First-principles data

Q: What does v2-sregTM give for CsCl-type CoSi in Pm-3m?
A: The density of states within about 0.4 eV of the Fermi level is 0.573 states/eV per atom, the spin polarisation near the Fermi level is -59.71 % and the largest spin moment on one atom is 0.801 μB.

Q: What does r2SCAN+D3(BJ) give for a neutral Ti-on-Te antisite defect (site 2 of 7) in Se1 Te7 Ti1 Zr3 in P3m1 (36-atom cell, from the pure elements)?
A: The formation energy is 3.83 eV.

Task: estimate the DFT-r2SCAN result for a neutral Th-on-K antisite (site 2 of 2) in K2ThSnSe4 in P2/m (32-atom cell, from the pure elements).
Answer: formation energy 2.49 eV

Q: What does DFT-r2SCAN give for Al1 Sc5 Zn4 (101) in P4/mmm (13.0 Å film)?
A: The surface energy is 1.66 J/m².

Task: estimate the PBE0@PBE result for the (110) surface plane of cesium hexafluoroplatinate(IV) in Fm-3m (12.7 Å film).
Answer: electron affinity 3.11 eV

Task: estimate the SG4 result for In at the Ge position (site 6 of 8) in Ge8 Si1 Sn5 in Imm2 (1 in 16).
Answer: density of states within about 0.4 eV of the Fermi level 0.138 states/eV per atom

Q: What does DFT (LDA) give for In3 Rh2 Sc3 (10-10) in P-62m (19.2 Å film) (remark: doubtful)?
A: The density of states within about 0.2 eV of the Fermi level is 0.621 states/eV per atom.

Q: What does rMS-RPBEl give for a neutral S monovacancy (site 3 of 3) in platinum sesquisulfide in R-3m (40-atom cell) (remark: doubtful: the average over energy may be far from the value at the Fermi level itself, and can even change the other way)?
A: The density of states within about 0.4 eV of the Fermi level is 0.194 states/eV per atom.

Q: What does rev-vdW-DF2 give for a neutral Ru-on-Al antisite defect (site 2 of 2) in Al1 Ba2 O6 Ru1 in R-3m (40-atom cell) (remark: not the ground state; doubtful: the moment doesn't fit the electron count, so bands are partly filled on this k-mesh)?
A: The calculated gap between filled and empty levels is 0.000 eV.

Q: What does optB88-vdW give for In at the Ga position in C1 Ga1 Hf2 in P6_3/mmc (1 in 8)?
A: The density of states within about 0.4 eV of the Fermi level is 0.312 states/eV per atom.

Q: What does DFT-r2SCAN give for Ga1 Ru4 Ti5 (110) in P4/mmm (8.7 Å film)?
A: The work function is 4.63 eV.

Q: What does DFT-HSE06 give for Al1 Au1 Li1 Sc1 in F-43m?
A: The calculated band gap is 0.64 eV.

Task: estimate the DFT-HSE06 result for Co1 F5 Mg1 in C2/c (remark: not the ground state).
Answer: calculated widest gap near the Fermi level 3.794 eV, calculated gap between filled and empty levels 3.794 eV and largest spin moment on one atom 3.324 μB

Task: estimate the DFT-PBEsol result for La5 N1 S4 in R-3m.
Answer: bulk modulus 96 GPa

Task: estimate the DFT-r2SCAN result for S at the Se position (3-fold site) in a sheet of Bi2 Sb2 Se3 Te3 (1 in 6).
Answer: lattice constant a 4.205 Å, lattice constant b 7.266 Å, height between the outermost atoms 7.684 Å, mean distance from the doped site to its 3 nearest neighbours 2.717 Å and change in area per atom -0.508 %

Q: What does OFR2 give for a neutral Sb monovacancy (4-fold site) in La1 Rh4 Sb3 Sr2 in P-4m2 (30-atom cell, from the pure elements) (remark: doubtful: it includes the strain energy of another functional's geometry)?
A: The formation energy is 3.24 eV.

Task: estimate the MS1 result for a neutral Ag-on-Pd antisite defect (next to 2 Ag and 10 Pd) in Ag1 Pd7 in Fm-3m (32-atom cell).
Answer: density of states within about 0.4 eV of the Fermi level 1.283 states/eV per atom

Q: What does DFT-r2SCAN give for a neutral Se vacancy in Cd2ZnS2Se in P3m1 (24-atom cell, from the pure elements)?
A: The formation energy is 2.45 eV.

Q: What does DFT-r2SCAN give for Au1 Pd1 Pt4 in P4/mmm?
A: The lattice constant a is 2.800 Å, the lattice constant c is 11.94 Å, the density is 19.23 g/cm³, the mean distance to the nearest neighbour is 2.775 Å and the shortest distance between two atoms is 2.762 Å.

Task: estimate the DFT-r2SCAN result for C3 Hf2 Nb4 in C2/m.
Answer: density of states within about 0.4 eV of the Fermi level 0.391 states/eV per atom, shear modulus (Hill average) 111.0 GPa, Young's modulus (Hill average) 281.3 GPa, highest zone-centre vibration of the computed cell 660.9 cm⁻¹, energy of mixing from Nb2C and Hf2C in the P-3m1 structure -3.328 meV/atom and Poisson's ratio (Hill average) 0.268

Q: What does DFT-r2SCAN give for Si at the C position (next to 6 Ti) in C2 Ga2 Ta1 Ti3 in P3m1 (1 in 8)?
A: The substitution energy is 3.80 eV.

Q: What does MACE-MPA-0 (machine-learned potential) give for neutral interstitial Zn in Cd3 S4 Zn1 in R3m (32-atom cell, from the pure elements)?
A: The formation energy is 1.91 eV.

Q: What does DFT-r2SCAN give for Se at the Cu position in spinel GeCu2O4 (1 in 8) (remark: not the ground state)?
A: The calculated gap between filled and empty levels is 0.214 eV.

Task: estimate the DFT-r2SCAN result for LiCaCoH6 in F-43m.
Answer: mean electron effective mass 0.69 electron masses

Task: estimate the DFT-PBEsol result for P1 Sb1 Sn1 Sr2 in P2_1/m.
Answer: bulk modulus 34 GPa

Task: estimate the DFT-HSE06 result for Ag7 Cu3 (110) in P4/mmm (4.0 Å film).
Answer: density of states within about 0.2 eV of the Fermi level 0.247 states/eV per atom

Task: estimate the DFT-r2SCAN result for Cd1 S6 Zn5 in Cm.
Answer: lattice constant a 20.15 Å, lattice constant b 3.851 Å and lattice constant c 6.332 Å

Task: estimate the r2SCAN+D3(BJ) result for a sheet of Cr1 S5 Se1 Ta2 in Cm (2 layers).
Answer: density of states within about 0.2 eV of the Fermi level 0.362 states/eV per atom, spin polarisation near the Fermi level -100 % and largest spin moment on one atom 2.265 μB

Task: estimate the DFT-r2SCAN result for Ag1 Ca1 Pb2 in P4/nmm.
Answer: lattice constant a 4.680 Å, lattice constant c 9.708 Å, density 8.782 g/cm³, mean distance to the nearest neighbour 3.128 Å and mean distance from Ag to its 12 nearest neighbours 3.173 Å

Task: estimate the DFT-HSE06 result for Au1 Co4 Cu5 Hf6 in Amm2 (remark: doubtful: it includes the strain energy of another functional's geometry).
Answer: energy of mixing from Hf3Co2Au3 and Hf3Co2Cu3 in the P-62m structure -7.537 meV/atom

Q: What does DFT (LDA) give for As2 Pd8 Pt1 in C2/m?
A: The density of states within about 0.4 eV of the Fermi level is 0.705 states/eV per atom.

Q: What does HSEsol give for Pd12 W1 (001) in Im-3 (3.7 Å film)?
A: The work function is 4.70 eV.